Computed values

When the reaction MoHCp(CO)3* → MoH(cyclo[CCHCHCHCH])(CO)3* + H* on Mo(110) is calculated with harmonic transition-state theory on RPBE//rev-vdW-DF2 (remark: an adsorbate's ring lies on the surface, and has nearly left its metal; a much lower path may exist; it probably has a faster way to split), the log10(k_rev/s⁻¹) at 300 °C, per site at unit coverages is -3.4.
We ran harmonic transition-state theory on r2SCAN+rVV10//rev-vdW-DF2 on the reaction Ru(C2H5)Cp(CO)2* → Ru(cyclo[CCHCHCHCH])(C2H5)(CO)2* + H* on Ru(10-15) (remark: the same calculation in rev-vdW-DF2 missed its lab check on barriers; an adsorbate's ring lies on the surface, and has nearly left its metal) and found that its log10(k_rev/s⁻¹) at 300 °C, per site at unit coverages is -7.3.
We ran harmonic transition-state theory on optB88-vdW//rev-vdW-DF2 on the reaction H2O2* → OOH* + H* on Rh(111) precovered with 3.0 PF3 per nm² (1.01 nm² cell) (remark: the same calculation in rev-vdW-DF2 missed its lab check on clean surfaces' barriers; an adsorbed state may be short-lived; only an estimate, as no saddle converged; further bonds break past the saddle) and found that its log10(k_rev/s⁻¹) at 300 °C, per site at unit coverages is 6.4.
When the reaction SiH3Cl* → SiH2Cl* + H* on Si-terminated CoSi2(111) precovered with 2.7 Me-amd per nm² (1.49 nm² cell, Me-amd: N,N'-dimethylacetamidinate) is calculated with harmonic transition-state theory on r2SCAN+rVV10//rev-vdW-DF2 (remark: the same calculation in rev-vdW-DF2 missed its lab check on clean surfaces' barriers; the layer rearranges into a lower form than its reference; the layer has a lower arrangement that the search missed; DFT didn't follow the whole path), the log10(k_rev/s⁻¹) at 300 °C, per site at unit coverages is -1.9.
We ran harmonic transition-state theory on r2SCAN+rVV10//rev-vdW-DF2 on the reaction Ni(cyclo[CCHCHCHCH])(NO)* → Ni(NO)* + cyclo[CCHCHCHCH]* on Ni/Si-terminated NiSi(010) (axes b < a < c) (remark: the same calculation in rev-vdW-DF2 missed its lab check on barriers) and found that its log10(k_rev/s⁻¹) at 300 °C, per site at unit coverages is 11.0.
We ran harmonic transition-state theory on r2SCAN+rVV10//rev-vdW-DF2 on the cleavage of SiH2Cl2* into SiH2Cl* and Cl* on the (100) face of Co/Si-terminated CoSi predosed with 3.2 Me-amd per square nanometre (1.56 nm² cell, Me-amd: N,N'-dimethylacetamidinate) (remark: the same calculation in rev-vdW-DF2 missed its lab check on clean surfaces' barriers; the layer rearranges into a lower form than its reference; the layer has a lower arrangement that the search missed; the slab's lower magnetic state isn't used) and found that its log10(k_rev/s⁻¹) at 300 °C, per site at unit coverages is 1.1.